DFT results

| crystal | symmetry | functional | result |
|---|---|---|---|
| CaAu2In | P63/mmc, hexagonal | r2SCAN | Ca 3d contribution to N(EF) in states per eV per Ca atom 0.29; Au 5d contribution to N(EF) in states per eV per Au atom 0.058; In 5s contribution to N(EF) in states per eV per In atom 0.057; In 5p contribution to N(EF) in states per eV per In atom 0.66 |
| tolovkite (IrSbS) | P213 | r2SCAN | principal EFG component Vzz at the Sb site 45.4 ×10²¹ V/m²; Sb quadrupolar asymmetry parameter ηQ 0.00; absolute value of the nuclear quadrupole coupling constant of antimony 596 MHz; highest ν_NQR(Sb) 179 MHz; principal EFG component Vzz at the S site 1.92 ×10²¹ V/m²; S quadrupolar asymmetry parameter ηQ 0.00 |
| HoRhIn | P-62m, hexagonal | r2SCAN | Ho 5d contribution to N(EF) in states per eV per Ho atom 0.60; Rh 4d contribution to N(EF) in states per eV per Rh atom 0.42; In 5s contribution to N(EF) in states per eV per In atom 0.038; In 5p contribution to N(EF) in states per eV per In atom 0.53 |
| CoRh2Te6 | C2/m, monoclinic | r²SCAN+rVV10 | net magnetic moment μ 0.00 Bohr magnetons per atom |
| NiCu2Zn9 | P-1, triclinic | r2SCAN | V/N 12.9 Å³ per atom |
| Li5La5Si4N12 | P-4b2, tetragonal | r2SCAN | average Bader charge of Li 0.87 e; average Bader charge of La 1.90 e; average Bader charge of Si 3.13 e; average Bader charge of N -2.20 e |
| NaPb2LaCl8 | P2/m, monoclinic | r²SCAN + spin-orbit coupling | valence-band spin-splitting energy 0.00 meV; valence-band spin-splitting constant 0.00 eV Å; SOC-induced conduction-band spin splitting 0.00 meV; conduction band spin splitting parameter αc 0.00 eV Å |
| CaAg2F8 | P4/mcc, tetragonal | r2SCAN | net magnetic moment μ 0.00 Bohr magnetons per atom |
| LiInSn2Br6 | R3 | r²SCAN+rVV10 | ab-plane effective electron mass 0.69 m0; electron effective mass along [001] 0.72 m0 |
| RbMo2O2F9 | P2/c, monoclinic | r²SCAN+rVV10 | V/N 14.3 Å³ per atom |
| YFe2AlC | Cmcm, orthorhombic | r2SCAN | C 2p-band center vs. EF (occupied states) -3.22 eV |
| Pd2Pt7GaSb2 | Cmmm | r2SCAN | R at λ = 450 nm 61 %; R at λ = 550 nm 61 %; R at λ = 633 nm 63 %; R at λ = 650 nm 63 % |